Computed values

compound, space group, case, method, remark, result
silver dimolybdate, P-1, self-trapped hole, r2SCAN, -, trapping energy 0.35 eV; level above valence band 0.90 eV; distortion energy 0.55 eV; hopping barrier 0.17 eV
luzonite-type Ga0.75Al0.25As, -, antisite As on the Al sublattice, r2SCAN with HSE06 band edges, -, unpaired electrons (charge +2) 0.00; unpaired electrons (charge +1) 1; unpaired electrons (charge 0) 0.00
lead titanate(011) slab, P21/m, Pb termination above O, r2SCAN, -, outer atoms move out from slab middle (Pb) -0.06 Å
Au2Sr(101) slab, Imma, 2 Au termination above Sr, r2SCAN, -, tensile surface stress averaged over directions 0.6 N/m
indium gallium zinc oxide, R3m, "K replacing In, in the growth that favours it most", r2SCAN with HSE06 band edges, further charges may be stable, formation energy with Fermi level in mid gap 4.19 eV
CdxMg1−xSe (x = 0.114), F-43m, random alloy, HSE06, -, theoretical band gap with spin-orbit coupling 3.21 eV; theoretical gap bowing 0.95 eV
NbSiAs, P4/nmm, dilute Se solute, r2SCAN, it replaces As, heat of solution at saturation 0.35 eV; change of volume 1.9 Å³ per solute atom
GaAs, -, "Br migration by the interstitial mechanism, zinc-blende, charge +1", CCSD(T) embedded in RPA+, not checked against measurements, migration barrier (in all three dimensions) 1.11 eV
bixbyite In2O3, Ia-3, Al on In's site next to Mg on In's site, PBE0, the host may rearrange around Al_In–Mg_In(+1), binding energy (positive if they attract) (Al_In(+1) + Mg_In(0) → Al_In–Mg_In(+1)) 0.19 eV
CsNaMoO4·2H2O(001) slab, P212121, "O termination above O and H, from the bulk band edges", r2SCAN, -, ionization energy 7.36 eV
NiScON, P4/mmm, "(001) surface, ending in ScN over NiO, from the bulk band edges", r2SCAN, -, electron affinity 2.86 eV
InSb3S6, Cmc21, -, r2SCAN+rVV10, -, energy above hull 107 meV/atom; cohesive energy 3.28 eV/atom; density 4.28 g/cm³; formation energy with spin-orbit coupling -0.323 eV/atom